DFT results

W2S3O3 (space group C2/m) | GGA-PBEsol (remark: doubtful: the cell and its end members may not have kept one structure) | energy of mixing from WO3 and WS3 in the P4/nmm structure: 36.72 meV/atom
W2SO5 (space group P4mm) | r²SCAN (remark: doubtful: the cell and its end members may not have kept one structure) | energy of mixing from WO3 and WS3 in the P4/nmm structure: 19.37 meV/atom